Simulation summary

PBEsol predicts that Ca2Nb4Ir3Pt (Amm2) has a mean distance from Pt to its 5 nearest neighbours of 2.602 Å. PBEsol gives Ca2IrNb4Pt3 (Amm2) a mean distance from Pt to its 5 nearest neighbours of 2.619 Å.